Crystal; System; Theory; Remark; Result
loss of one H atom from adsorbed (CH3)3CNH2 to the Ru(0001) surface, leaving CH3C(CH2)(CH3)NH2* and H*; -; harmonic transition-state theory on optB88-vdW//rev-vdW-DF2; the same calculation in rev-vdW-DF2 missed its lab check on barriers; "log10 of the forward rate constant in s⁻¹ (200 °C) 6.5; log10 of the forward rate constant in s⁻¹ (300 °C) 7.5; log10 of the forward rate constant in s⁻¹ (400 °C) 8.3; log10 of the backward rate constant in s⁻¹ (300 °C, per site at unit coverages) 6.1; log10 of the reaction probability per collision from the gas (300 °C) 0.0"
reaction CoCp2* → Co(Cp)* + (Cp)* on Co(0001); -; harmonic transition-state theory on r2SCAN+rVV10//rev-vdW-DF2; "the same calculation in rev-vdW-DF2 missed its lab check on barriers; its magnetic state may differ from rev-vdW-DF2's; it probably has a faster way to split; the saddle is mainly another motion than the bond's breaking"; "log10 of the forward rate constant in s⁻¹ (200 °C) 4.0; log10 of the forward rate constant in s⁻¹ (300 °C) 5.5; log10 of the forward rate constant in s⁻¹ (400 °C) 6.5; log10 of the backward rate constant in s⁻¹ (300 °C, per site at unit coverages) -9.9; log10 of the reaction probability per collision from the gas (300 °C) -1.2"
reaction Rh(Me-amd)(CO)2* + O* → Rh(CH3NC(CH3)NCH2)(CO)2* + OH* on Rh(111); Me-amd: N,N'-dimethylacetamidinate; harmonic transition-state theory on RPBE//rev-vdW-DF2; -; "log10 of the forward rate constant in s⁻¹ (200 °C, per site at unit coverages) -0.4; log10 of the forward rate constant in s⁻¹ (300 °C, per site at unit coverages) 1.9; log10 of the forward rate constant in s⁻¹ (400 °C, per site at unit coverages) 3.5"
loss of one O atom from adsorbed MoO2Cl2 to the Mo(110) surface, leaving MoOCl2* and O*; -; harmonic transition-state theory on RPBE//rev-vdW-DF2; "the saddle has no imaginary mode on a rigid slab; it probably has a faster way to split; further bonds break past the saddle"; "log10 of the forward rate constant in s⁻¹ (200 °C) 12.0; log10 of the forward rate constant in s⁻¹ (300 °C) 12.1; log10 of the forward rate constant in s⁻¹ (400 °C) 12.2; log10 of the backward rate constant in s⁻¹ (300 °C, per site at unit coverages) 7.2; log10 of the reaction probability per collision from the gas (300 °C) 0.0"
reaction AlH3(N(CH3)3)* → AlH2(N(CH3)3)* + H* on Al-terminated θ-CuAl2(001) precovered with 2.2 acac per nm²; 1.83 nm² cell, acac: acetylacetonate; harmonic transition-state theory on optB88-vdW//rev-vdW-DF2; "the same calculation in rev-vdW-DF2 missed its lab check on clean surfaces' barriers; the surface itself rearranges; the layer rearranges into a higher form than its reference, and a lower one may exist; the layer has a lower arrangement that the search missed; the barrier may be too high, as the path starts above the reactants' lowest state; may be too fast, as any rise to the separated fragments isn't counted"; "log10 of the forward rate constant in s⁻¹ (200 °C) -1.6; log10 of the forward rate constant in s⁻¹ (300 °C) 1.0; log10 of the forward rate constant in s⁻¹ (400 °C) 2.8"
CH3CH2CH2* dissociation to CH3CH2CH* + H* on the CoSi(100) surface exposing both Co and Si; -; harmonic transition-state theory on r2SCAN+rVV10//rev-vdW-DF2; "the same calculation in rev-vdW-DF2 missed its lab check on barriers; the slab's lower magnetic state isn't used"; "log10 of the forward rate constant in s⁻¹ (200 °C) 7.4; log10 of the forward rate constant in s⁻¹ (300 °C) 8.5; log10 of the forward rate constant in s⁻¹ (400 °C) 9.2; log10 of the backward rate constant in s⁻¹ (300 °C, per site at unit coverages) 11.2"
the reaction IrCp(CO)2* + H* → Ir(CO)2* + CpH* on Si-terminated IrSi(011) (axes b < a < c); -; harmonic transition-state theory on r2SCAN+rVV10//rev-vdW-DF2; "the same calculation in rev-vdW-DF2 missed its lab check on barriers; the saddle is only one stage's, and another may be higher; DFT didn't follow the whole path; an earlier saddle may be higher"; "log10 of the forward rate constant in s⁻¹ (200 °C, per site at unit coverages) -2.6; log10 of the forward rate constant in s⁻¹ (300 °C, per site at unit coverages) 0.0; log10 of the forward rate constant in s⁻¹ (400 °C, per site at unit coverages) 1.9; log10 of the backward rate constant in s⁻¹ (300 °C, per site at unit coverages) -11.3"
transfer of one hydrogen atom from adsorbed Mo(NH)I2 to the Mo/N-terminated β-Mo2N(001) surface to leave adsorbed MoNI2; -; harmonic transition-state theory on rev-vdW-DF2; "this method missed its lab check on barriers; the program warned about an electronic state"; "log10 of the forward rate constant in s⁻¹ (200 °C) 2.2; log10 of the forward rate constant in s⁻¹ (300 °C) 4.1; log10 of the forward rate constant in s⁻¹ (400 °C) 5.5"
scission of a ring bond in cyclo[CCHCHCHCH]*, yielding CHCHCHCHC*, on Ir(211); -; harmonic transition-state theory on r2SCAN+rVV10//rev-vdW-DF2; the same calculation in rev-vdW-DF2 missed its lab check on barriers; "log10 of the forward rate constant in s⁻¹ (200 °C) 2.0; log10 of the forward rate constant in s⁻¹ (300 °C) 4.0; log10 of the forward rate constant in s⁻¹ (400 °C) 5.3; log10 of the backward rate constant in s⁻¹ (300 °C) 2.4"
SiHCl2* dissociation to SiHCl* + Cl* on the NiSi(111) surface exposing both Ni and Si; -; harmonic transition-state theory on RPBE//rev-vdW-DF2; -; "log10 of the forward rate constant in s⁻¹ (200 °C) 8.2; log10 of the forward rate constant in s⁻¹ (300 °C) 9.0; log10 of the forward rate constant in s⁻¹ (400 °C) 9.6; log10 of the backward rate constant in s⁻¹ (300 °C, per site at unit coverages) 4.3"
the reaction Ta(NH2)Cl2* → TaCl2* + NH2* on N-terminated ε-TaN(10-11); -; harmonic transition-state theory on optB88-vdW//rev-vdW-DF2; the same calculation in rev-vdW-DF2 missed its lab check on barriers; "log10 of the forward rate constant in s⁻¹ (200 °C) 6.5; log10 of the forward rate constant in s⁻¹ (300 °C) 7.7; log10 of the forward rate constant in s⁻¹ (400 °C) 8.6; log10 of the backward rate constant in s⁻¹ (300 °C, per site at unit coverages) 4.6"
the reaction CH3O* → HCHO* + H* on Si-terminated tetragonal MoSi2(112); -; harmonic transition-state theory on r2SCAN+rVV10//rev-vdW-DF2; the same calculation in rev-vdW-DF2 missed its lab check on barriers; "log10 of the forward rate constant in s⁻¹ (200 °C) -5.9; log10 of the forward rate constant in s⁻¹ (300 °C) -2.7; log10 of the forward rate constant in s⁻¹ (400 °C) -0.4; log10 of the backward rate constant in s⁻¹ (300 °C, per site at unit coverages) 0.3"